crystal & symmetry & system & method & surface energy γ [J/m²] \\
\hline
Ti2Ta5 & I4/mmm & (100) surface, 4.9 Å film & SevenNet-l3i5 (machine-learned potential) & 2.1 \\